First-principles data

We ran DD-PBE0 on HSE06 geometries on Be on Ga's site next to O on As's site in zinc-blende GaAs (F-43m) (charge -1, spin 1/2, about Cs symmetry, nucleus: As with 4 Ga at 2.44 to 2.46 Å, 2.46 Å from the atom with the most spin, mean of 2 alike) (remark: this charge is never the stable one) and found that its CQ(⁷⁵As) is 23.0 MHz and its Voronoi atomic spin population ρ is 0.049 electrons.